Simulation summary

Formula  Space group  System  Theory  Remark  Result  expt.
Be3HgS4  Cm, No. 8  -  PBE  -  density 4.278 g/cm³; mean distance to the nearest neighbour 2.166 Å; lattice constant a 13.55 Å; lattice constant b 3.582 Å; lattice constant c 6.362 Å; β of the conventional cell 116.5 °  -
AlGaIn2Se6  R3, No. 146  -  PBEsol  -  formation energy -0.53 eV/atom  -
antiperovskite Ca3OSn  -  -  PBEsol  -  lowest optical phonon at the zone centre (negative if imaginary) 117.0 cm⁻¹  -
AlGa3N6Sc2  P3m1, No. 156  -2% uniaxial deformation along [0001]  PBEsol  -  volume 9.7 Å³/atom  -
Al3GaO8Zn2  Cm, No. 8  biaxially strained by -4.5% in the (010) plane  LDA  -  mean electron effective mass 0.33 m_e  -
ordered Cs0.5Rb0.5Br  P4/mmm, No. 123  keeping the CsRbCl2 lattice  PBEsol  doubtful  hole mass (harmonic mean over directions) 0.846 m_e  -
As2GeTe4  I-4m2, No. 119  under 2 GPa  PBEsol  -  calculated band gap 0.00 eV  -
RbCl  Pm-3m  -2.4% biaxial strain in the (110) plane  HSE06@PBE  -  calculated band gap 6.52 eV  unstrained RbCl (Fm-3m): band gap 8.3 eV
CNNbZr  R3m, No. 160  -  rev-vdW-DF2  doubtful: it includes the strain energy of another functional's geometry  formation energy -1.24 eV/atom  -
Fe2Ni5Pt  Pmmm, No. 47  -  SevenNet-0 (machine-learned potential)  -  shear modulus (Hill average) 54.03 GPa; Young's modulus (Hill average) 147.6 GPa; Poisson's ratio (Hill average) 0.365; longitudinal speed of sound in a polycrystal 4.877 km/s; transverse speed of sound in a polycrystal 2.246 km/s; elastic Debye temperature 332.5 K  -
As8Er3Fe8Sm  P4/mmm, No. 123  -  PBE  -  lattice constant a 3.970 Å; lattice constant c 20.07 Å  -
CrO9W2  Cmmm, No. 65  -  PET-OMAD-S (machine-learned potential)  -  bulk modulus 174 GPa  -
rock-salt GeS  Fm-3m  -  PET-OMat-S (machine-learned potential)  -  shear modulus (Hill average) 37.43 GPa; Young's modulus (Hill average) 93.97 GPa; elastic constant C11 160.7 GPa; elastic constant C12 15.66 GPa; elastic constant C44 23.24 GPa; Poisson's ratio (Hill average) 0.255  -
NbO5Ta  Pmm2, No. 25  +1.2% shear deformation between [100] and [010]  HSE06@PBE  -  calculated band gap 3.87 eV  -
Hf2N5Ti2V  I4/mmm, No. 139  biaxially strained by +2% in the (001) plane  MACE-MPA-0 (machine-learned potential)  -  volume 10.7 Å³/atom  -
Ca3FeN3  P63/m, No. 176  -  r2SCAN  -  density of states within about 0.4 eV of the Fermi level 0.221 states/eV per atom; largest spin moment on one atom 2.062 μB  -